We ran GFN1-xTB (tight binding) on SnSi4C5 in R3m and found that its lowest optical phonon at the zone centre (negative if imaginary) is 87.52 cm⁻¹. We ran DFT-PBEsol on WSiC2 in P3m1 and found that its density of states within about 0.2 eV of the Fermi level is 0.389 states/eV per atom. We ran DFT-PBEsol on bcc Mo and found that its elastic Debye temperature is 467.3 K. Experiment gives it a Debye temperature of 380 K (approximate value). We ran DFT-PBE on Pb2BiNbO6 in Amm2 and found that its volume is 18 Å³ per atom.